DFT results

According to PBEsol, the band of the bend of SiH bonded to three Si (2 modes per cell) at the reacting site after the step O-H* + O-HfCl3* → (O)2HfCl2* + HCl (earlier: HfCl4 binds at O-H and loses Cl as HCl) on Si(100)-(2×1), with one OH and one H on each dimer, and every OH on the same side of the row (1.2 nm² cell) (remark: not checked against measurements; the product may have lower forms; rough, from few k-points) has an integrated IR absorption intensity per cell, summed over both in-plane polarisations of 550 km/mol.
According to rev-vdW-DF2, the band of the bend of OH bonded to Hf and Si (mixed with the Si-O stretch of OH bonded to Si; bend of OH bonded to Si; the higher in wavenumber of 2 such; 2 modes per cell) at the reacting site before the step Hf-O-H* + AlMe3 → Hf-O-AlMe2* + CH4 (earlier: HfCl4 binds at O-H and loses Cl as HCl, then H2O replaces the grafted group's Cl with OH, releasing HCl (three times)) on (101) surface of α-cristobalite SiO₂ with 4.9 Q³ silanols/nm² (supercell cross-section 1.6 nm²) (remark: not checked against measurements) has an absolute IR intensity A per cell (E-field perpendicular to the surface) of 20 km/mol.